[r2SCAN+rVV10] P6_3/mmc Ru(0001) with a Pnnm Zr2Se(010) overlayer: work of separation = 3.81 J/m², shortest distance across = 2.40 Å, contact potential = -1.29 eV
[r2SCAN+rVV10] F-43m AlP(110) with an I4/mmm K2MgH4(001) overlayer: work of separation = 0.586 J/m², shortest distance across = 1.62 Å, interface dipole = -2.74 eV